1. C on Ga's site with added H near the interface of SiO2 on the polar faces of GaN, 3.7 Å into the GaN from interface 1, the Ga face, (0001), of GaN against SiO2: HSE (remark: one site in one model; not checked against measurements) E$_{b}$ (positive = bound) vs. H_i at 4.8 Å depth in GaN, E$_{F}$ = E$_{CBM}$ of GaN 3.20 eV